Computed values

formula & case & functional & remark & ΔE$_{B}$(Sr 3d) relative to Sr_Hf (q = -2) [eV] \\
\hline
monoclinic hafnium dioxide & (Sr$_{Hf}$–Cu$_{i}$) defect complex, charge -1, atom: Sr with 7 O at 2.27 to 2.47 Å, part of the defect & HSE06 ΔSCF on r2SCAN geometries & such values missed their lab check, which had only other elements & 0.38 \\